DFT results

Hf2PtAl2 in P4/mbm was studied in DFT (r2SCAN), where its E_f equals -0.80 eV/atom.
Within DFT (r2SCAN), rhombohedral Ag₉Ca₂Sr in R3̄m, no. 166 is found to have an E_f of -0.23 eV/atom.